Calculated properties

At the r2SCAN level, Ti6BiN (space group R-3m, no. 166) (remark: metallic, and in good metals electrons carry most of the heat) shows a K/μ of 1.88, a longitudinal acoustic velocity of 5.98 km s⁻¹, a transverse elastic wave velocity vt of 3.34 km s⁻¹, a mean sound velocity vm of 3.71 km s⁻¹, a Debye temp. of 435 K and an amorphous limit of the lattice thermal conductivity of 1.1 W/(m K). According to r2SCAN+U, BaCaCrF7 (space group P2/c) has a K/μ of 2.31, a longitudinal acoustic velocity of 4.88 km s⁻¹, a transverse elastic wave velocity vt of 2.55 km s⁻¹, a mean sound velocity vm of 2.86 km s⁻¹, a Debye temp. of 353 K and an amorphous limit of the lattice thermal conductivity of 0.96 W/(m K). According to r2SCAN, Y3BiO7 (space group Cmcm, no. 63) has a K/μ of 1.90, a longitudinal acoustic velocity of 6.46 km s⁻¹, a transverse elastic wave velocity vt of 3.59 km s⁻¹, a mean sound velocity vm of 4.00 km s⁻¹, a Debye temp. of 497 K and an amorphous limit of the lattice thermal conductivity of 1.3 W/(m K). According to r2SCAN, Ti4AsTe5 (space group C2/m) (remark: metallic, and in good metals electrons carry most of the heat) has a K/μ of 1.47, a longitudinal acoustic velocity of 4.06 km s⁻¹, a transverse elastic wave velocity vt of 2.43 km s⁻¹, a mean sound velocity vm of 2.69 km s⁻¹, a Debye temp. of 276 K and an amorphous limit of the lattice thermal conductivity of 0.59 W/(m K).